Computed values

antipolar Pbca Hf0.5Zr0.5O2 (011) slab in vacuum (12 cation layers), indexed on a 10.0 × 5.2 × 5.1 Å cell, Hf and Zr in alternate planes, bare
functional: r2SCAN+rVV10
remark: not checked against measurements
surface stress along the cell's 7.29 Å edge (positive if tensile): 5.54 N/m
surface stress perpendicular to the cell's 7.29 Å edge (positive if tensile): -0.68 N/m
magnitude of the shear surface stress along the cell's 7.29 Å edge: 1.65 N/m